1. α-cristobalite SiO2(101) surface with 4.9 single silanol groups per nm², band of the antisymmetric deformation of CH3 bonded to Hf (mixed with the bend of CH bonded to two C and Hf; 2 modes per cell) at the reacting site after the step O-H* + Hf(MeCp)2Me(OMe) → O-Hf(MeCp)Me(OMe)* + MeCpH, cell area 1.6 nm²: r2SCAN+rVV10 (remark: such values missed their lab check in r2SCAN+rVV10; the product may have lower forms) intensity-weighted mean harmonic frequency 1415 cm-1, harmonic frequency with H replaced by D 1026 cm-1
2. θ-Al2O3 (C2/m), Ga on Al's site next to interstitial H, charge +1, C1 symmetry, local vibrational mode: the 2nd highest of 3, a bend or wag of H across its bonds to O and O: RPBE at r2SCAN's lattice harmonic frequency calculated in the 100-atom host supercell with one k-point 1402 cm-1
3. amorphous InGaZnO4 surface model (OH coverage = 6.9 nm⁻²), band of the O-H stretch of weakly hydrogen-bonded OH bonded to Ga (one mode per cell) at the reacting site before the step O-H* + SiH3(NiPr2) → O-SiH3* + HNiPr2, cell area 1.2 nm²: rev-vdW-DF2 (remark: such values missed their lab check in r2SCAN+rVV10; one small patch, and a learned potential made the glass) wave number (harmonic) 3661 cm-1
4. β-phase Si3N4 (0001) surface with areal densities of 6.0 NH2/nm² and 6.0 NH/nm², band of the bend of NH bonded to two Si (the lower in wavenumber of 2 such; one mode per cell) at the reacting site before the step N-HfCl(NH2)2* + NH3 → N-Hf(NH2)3* + HCl (earlier: HfCl4 binds at N-H and loses Cl as HCl, then NH3 replaces the grafted group's Cl with NH2, releasing HCl (twice)), cell area 1.5 nm²: r2SCAN+rVV10 (remark: such values missed their lab check in r2SCAN+rVV10; less sure, as it couples to atoms that were held) wave number (harmonic) 715 cm-1, harmonic frequency with H replaced by D 524 cm-1
5. bare ruthenium (0001) substrate, band of the up-and-down vibration of H bonded to three Ru (one mode per cell) at the reacting site after the step Me* → CH2* + H* (earlier: Me is adsorbed alone), cell area 1.0 nm²: rev-vdW-DF2 (remark: such values missed their lab check in r2SCAN+rVV10; the product may have lower forms) wave number (harmonic) 1166 cm-1
6. clean Si(001)-2×1, band of the antisymmetric Si-C stretch of C bonded to four Si (mixed with the rock of SiH3 bonded to C; one mode per cell) at the reacting site after the step SiH4(g) → SiH3* + H* (at the two atoms of one dimer (bare Si and bare C)), 2.4 nm² cell: DFT (PBEsol) (remark: another conformer than in r2SCAN+rVV10; the product may have lower forms) wave number (harmonic) 698 cm-1
7. H-terminated Ge(110) (apart from the reaction site), band of the bend of GeH bonded to three Ge (2 modes per cell) beside the reacting site before the step PH3(g) → PH2* + H* (at two bonded surface atoms (bare Ge and bare Ge)), cell area 1.4 nm²: rev-vdW-DF2 intensity-weighted mean harmonic frequency 547 cm-1
8. bare Rh(111), band of the up-and-down vibration of H bonded to three Rh (one mode per cell) at the reacting site before the step Me* + H* → CH4 (earlier: CH4 dissociates at a bond to H), 1.0 nm² cell: rev-vdW-DF2 (remark: such values missed their lab check in r2SCAN+rVV10) wave number (harmonic) 1119 cm-1
9. alpha-quartz germanium dioxide, H–N complex (H_i–N_O), charge +1, C1 symmetry, local vibrational mode: the 2nd highest of 3, a bend or wag of H across its bond to N: PBEsol at r2SCAN's lattice wave number within the harmonic approximation 1152 cm-1
10. hydroxylated monoclinic HfO2(-111) with terminal and bridging OH densities of 2.3 and 2.3 nm⁻² respectively, band of the torsion of OH bonded to Hf (mixed with the Hf-O stretch of OH bonded to Hf; motion of the slab's own bonds; 2 modes per cell) at the reacting site before the step O-H* + MoF6 → O-MoF5* + HF, cell area 1.3 nm²: r2SCAN+rVV10 (remark: such values missed their lab check in r2SCAN+rVV10; other bonds also changed, which the equation doesn't show; less sure, as it couples to atoms that were held) intensity-weighted mean harmonic frequency 535 cm-1, harmonic frequency with H replaced by D 453 cm-1
11. bare Mo(110), band of the bend of SiH bonded to three Mo (the lower in wavenumber of 2 such; one mode per cell) at the reacting site after the step SiH4 → SiH3* + H*, 1.1 nm² cell: rev-vdW-DF2 (remark: such values missed their lab check in r2SCAN+rVV10; the product may have lower forms) wave number (harmonic) 480 cm-1
12. hydroxylated m-ZrO2(001) surface at a bridging OH coverage of 7.5 nm⁻², band of the O-H stretch of OH bonded to two Zr (one mode per cell) at the reacting site after the step O-H* + MoO2Cl2 → O-MoO2Cl* + HCl, cell area 1.1 nm²: DFT (PBEsol) (remark: such values missed their lab check in r2SCAN+rVV10; the product may have lower forms) wave number (harmonic) 3728 cm-1
13. hydroxylated hexagonal La2O3(0001) surface with 10.0 OH/nm², band of the O-H stretch of OH bonded to three La (3 modes per cell) at the reacting site after the step O-H* + MoO2Cl2 → O-MoO2Cl* + HCl, cell area 1.2 nm²: rev-vdW-DF2 (remark: such values missed their lab check in r2SCAN+rVV10; one of several forms of this termination; the product may have lower forms) intensity-weighted mean harmonic frequency 3659 cm-1
14. wurtzite gallium nitride (#186), Mn–Li complex (MnGa–LiGa), charge 0, Cs symmetry, local vibrational mode: the 2nd highest of 7, mostly of atoms other than the defect's Li: HSE06 at r2SCAN's lattice (remark: may lie within the host's longitudinal optical band) wave number within the harmonic approximation 757 cm-1